The Mössbauer signal from 193Ir nuclei in Y-Ir-Pd-In compound Y3Ir2PdIn3 (space group P-62m, hexagonal) was studied in DFT (r2SCAN), where its isomer shift at Ir nuclei with respect to a metallic Ir absorber equals 1.23 mm/s. MgAu5Zn (space group P4/mmm) was studied in DFT (r2SCAN), where its average Bader volume of Mg equals 5.6 Å³, its average Bader volume of Au equals 21.5 Å³ and its average Bader volume of Zn equals 11.2 Å³. the Ni-Rh-Pt compound Ni5Rh2Pt2 (space group C2/m, monoclinic) was studied in r2SCAN+SOC, where its magnetocrystalline anisotropy K equals 0.22 MJ/m³, its magnetocrystalline anisotropy (MCA) equals 0.022 meV per magnetic atom and its magnetization due to electron spin equals 0.74 T. NaBaNdSi3O9 (space group P212121, orthorhombic) was studied in DFT (r2SCAN), where its density of states effective mass for electrons equals 0.46 mₑ, its effective density of states in the conduction band at 300 K equals 7.8e+18 per cm³, its ΔE to next CB equals 0.77 eV, its effective hole mass equals 8.9 mₑ, its valence band DOS mass equals 6.1 mₑ and its hole effective density of states (Nv) at 300 K equals 3.8e+20 per cm³.